First-principles data

formula	symmetry	case	functional	remark	result
Be3Mo	R-3m	(10-14) surface plane	r²SCAN	-	γ_surf 3.11 J/m²
K2CuAs	Cmcm	-	HSE	-	net spin moment 0.00 μ_B/atom
ordered Mg0.5Zn0.5S	Pna21	-	HSEsol	-	static k value 7.2
O6RuSr3	P21/c	-	r²SCAN	-	formation enthalpy -2.33 eV per atom
BeS4Zn3	R3m	-	HSE	-	theoretical VBM–CBM gap 3.75 eV
Al9BO18SrZr	P63	-	r²SCAN	-	largest principal value of the r2SCAN BTE lattice thermal conductivity tensor at 300 K 9.34 W/m-K
Cl4CsMnTl	P4/nmm	(1 1 2) surface plane	r²SCAN+U+rVV10	-	γ_surf 0.30 J/m²
NbS8TaW2	Pmm2	(0 1 0) surface plane	r²SCAN	-	γ_surf 0.05 J/m²
PrScSi	I4/mmm	-	r²SCAN	4f moments left out	maximum atomic magnetic moment μ_max 0.25 μ_B; spontaneous magnetization 0.16 T; abs(P(EF)) 50 %; energy advantage of parallel spin alignment over the best alternative arrangement 12 meV per magnetic atom
Cu2LiSe2	P-3m1	-	r²SCAN	-	crystallographic density Dx 5.55 g cm⁻³; energy relative to competing phases 11 meV atom⁻¹; cohesive energy per atom 3.44 eV per atom; total density of states (TDOS) at EF 0.65 per eV per atom
CuScSe2	R3m	-	HSE	-	theoretical smallest direct gap 2.21 eV; theoretical Eg^SOC 1.20 eV
BiIn2Sm	P4/mmm	-	Meep, on r²SCAN	-	extinction ratio of the wire-grid polariser at a wavelength of 365 nm 26.2 dB; TM transmittance of the wire-grid polarizer at 365 nm 70 %